Simulation summary

According to DFT (LDA), NaLaOsH₆ (F4̄3m, no. 216) has a reciprocal of the direction-averaged inverse hole effective mass of 2.440 m0.

According to DFT (r2SCAN), Zn₃Al₂S₅Se (R3, no. 146) has a reciprocal of the direction-averaged inverse hole effective mass of 1.239 m0.

At the DFT (r2SCAN) level, Sr₆Sb₂AsBr₃ (C2/m, no. 12) shows a reciprocal of the direction-averaged inverse hole effective mass of 0.667 m0, a highest phonon frequency at q = 0 for the cell used in the calculation of 157.8 1/cm and an energy of mixing ΔE_mix (reference states: Sr₂SbBr and Sr₂AsBr, both in space group R3̄m) of 3.403 meV per atom.

According to DFT-PBEsol, Li2BaCaSbAs (C2/m) (remark: doubtful: it relaxed to a cell whose proportions differ from the given one's by over 8%) has a reciprocal of the direction-averaged inverse hole effective mass of 0.170 m0, a GH of 30.47 GPa, an E_Hill of 72.59 GPa, a highest phonon frequency at q = 0 for the cell used in the calculation of 402.4 1/cm, an energy of mixing ΔE_mix (reference states: Li₂BaCaAs₂ and Li₂BaCaSb₂, both in space group P3̄m1) of 13.17 meV per atom and a Voigt-Reuss-Hill Poisson ratio ν_VRH of 0.191.

At the mBJ level, BaTa2O6 (P-31m) shows a reciprocal of the direction-averaged inverse hole effective mass of 1.305 m0.

At the PBEsol+D3(BJ) level, Mg2CdZnO4 (P-4m2) (remark: doubtful) shows a reciprocal of the direction-averaged inverse hole effective mass of 0.708 m0.

According to DFT (r2SCAN), BaPdO₃ (C2/m, no. 12) (remark: doubtful) has a reciprocal of the direction-averaged inverse hole effective mass of 2.404 m0.

According to DFT (r2SCAN), Rh₂SbAsSe₂ (P2₁, no. 4) has a reciprocal of the direction-averaged inverse hole effective mass of 0.359 m0, a highest phonon frequency at q = 0 for the cell used in the calculation of 264.8 1/cm and an energy of mixing ΔE_mix (reference states: RhSbSe and RhAsSe, both in space group P213) of 26.29 meV per atom.

According to DFT (LDA), HgBe₄SSe₄ (R3m, no. 160) has a reciprocal of the direction-averaged inverse hole effective mass of 0.407 m0.

According to SCAN, LiTiPdAl (F-43m) has a reciprocal of the direction-averaged inverse hole effective mass of 1.083 m0.

According to rSCAN, Al2Se2Te (I41md) has a reciprocal of the direction-averaged inverse hole effective mass of 1.555 m0.

At the WC+SOC level, NaAlS₂ (P3̄m1, no. 164) (remark: doubtful) shows a reciprocal of the direction-averaged inverse hole effective mass of 0.774 m0.

At the DFT (LDA) level, ordered Na₀.₅Li₁.₅SnO₃ (P1, no. 1) shows a reciprocal of the direction-averaged inverse hole effective mass of 1.917 m0.

According to DFT-PBEsol, HfSn₂GeO₈ (Imm2, no. 44) has a reciprocal of the direction-averaged inverse hole effective mass of 1.558 m0, a GH of 95.03 GPa, an E_Hill of 246.9 GPa, a Voigt-Reuss-Hill Poisson ratio ν_VRH of 0.299 and a polycrystalline longitudinal sound velocity of 6.706 km/s.

At the vdW-DF2 level, SrCdSn₂O₆ (R3, no. 146) (remark: doubtful) shows a reciprocal of the direction-averaged inverse hole effective mass of 2.720 m0.

At the DFT (r2SCAN) level, Sr₂AuP (R3̄m, no. 166) (remark: doubtful) shows a reciprocal of the direction-averaged inverse hole effective mass of 0.722 m0.